MoCl4 adsorbed on the Mo-precovered (19.4 nm⁻²), Si-terminated (112) surface of tetragonal MoSi2, A = 1.24 nm²
functional: r²SCAN+rVV10//rev-vdW-DF2
remark: the same calculation in rev-vdW-DF2 missed its lab check on clean surfaces; an adsorbed state may be short-lived; it may split as it lands
adsorption energy (negative values indicate binding): -7.98 eV

SiH3CH3* on acac-precovered NiSi(111) (mixed Ni–Si termination, 1.9 acac ligands/nm²), 1.54 nm² cell, acac: acetylacetonate
functional: RPBE//rev-vdW-DF2
remark: the same calculation in rev-vdW-DF2 missed its lab check on clean surfaces
adsorption energy (negative values indicate binding): 0.31 eV

SiH3CH3 adsorbed on Si-terminated IrSi(011) (b < a < c) precovered with 8.9 Cl nm⁻², A = 1.57 nm²
functional: r²SCAN+rVV10//rev-vdW-DF2
remark: the same calculation in rev-vdW-DF2 missed its lab check on clean surfaces
adsorption energy (negative values indicate binding): -0.26 eV

SiCl4 adsorbate on the silicon-terminated (10-12) face of TaSi2 already covered by 11.8 additional silicon atoms per square nanometer, A = 1.53 nm²
functional: RPBE//rev-vdW-DF2
remark: the same calculation in rev-vdW-DF2 missed its lab check on clean surfaces
adsorption energy (negative values indicate binding): 0.25 eV
weakening of adsorption relative to the clean surface (positive if weaker): 0.03 eV